Computed values

formula & system & functional & remark & result \\
\hline
amorphous SiO2 with 4.1 Si-CH3 per nm² & etch step (*O)2Si(CH3)2 + HF(g) + NH3(g) → (*O)2SiF(CH3) + CH4(g) + NH3(g) (HF replacing CH3, with NH3 as the proton's relay), at the Si that starts bonded to O at 1.64, O at 1.65, C at 1.84 and C at 1.85 Å, whose 1.84 Å bond breaks, 1.45 nm² cell & r2SCAN+rVV10 & not checked against measurements; one patch of a glass that a learned potential made; one site of one small amorphous model & co-adsorption energy of both molecules before reaction (negative if bound) -1.14 eV; reaction energy (from the separated reactants to the separated products, at the best site found) -2.34 eV \\
(100) face of silicon in the 2×1 reconstruction, with each dimer passivated by one NH$_{2}$ and one H and NH$_{2}$ confined to one side of the row & etch step (*Si)2(*SiH)Si(NH2) + HF(g) + H2O(g) → (*Si)2(*SiH)SiF + H2O(g) + NH3(g) (HF replacing NH2, with H2O as the proton's relay), 1.18 nm² surface cell & rev-vdW-DF2//r2SCAN+rVV10 & not checked against measurements & co-adsorption energy of both molecules before reaction (negative if bound) -1.37 eV; reaction energy (from the separated reactants to the separated products) -0.79 eV; reaction energy (from the separated reactants to the adsorbed products, before desorption) -1.49 eV; desorption energy of both gaseous products 0.71 eV \\
Si$_{0.5}$Ge$_{0.5}$(100)-(2×1) with its dimer atoms each bearing one H & etch step (*Ge)2(*SiH)GeH + H2O(g) + H2O(g) → (*Ge)2(*SiH)Ge(OH) + H2(g) + H2O(g) (H2O replacing H, with a second H2O as the proton's relay), 1.22 nm² surface cell & r2SCAN+rVV10 & not checked against measurements; one random arrangement of the alloy & co-adsorption energy of both molecules before reaction (negative if bound) -0.66 eV; reaction energy (from the separated reactants to the separated products) 0.00 eV; reaction energy (from the separated reactants to the adsorbed products, before desorption) -0.56 eV; desorption energy of both gaseous products 0.56 eV \\
Si$_{3}$N$_{4}$ (amorphous, surface NH$_{2}$: 4.3 nm⁻², surface NH: 4.3 nm⁻²) & etch step (*N)3Si(NH2) + HF(g) + H2O(g) → (*N)2SiF(NH2) + *NH + H2O(g) (HF breaking the Si-N back bond, with H2O as the proton's relay), at the silicon atom originally bound to nitrogen at 1.72, 1.75, 1.77 and 1.77 Å, with the 1.77 Å bond being cleaved, 1.16 nm² slab model & RPBE//r2SCAN+rVV10 & not checked against measurements; one patch of a glass that a learned potential made; one site of one small amorphous model; the surface is metastable, as it has a lower form & co-adsorption energy of both molecules before reaction (negative if bound) -0.68 eV \\